Simulation summary

Ti4Ta2NbVSi8 in Cmmm; PW91 (remark: doubtful: it includes the strain energy of another functional's geometry); energy of mixing from Ti2TaVSi4 and Ti2TaNbSi4 in the Pmm2 structure: 2.111 meV/atom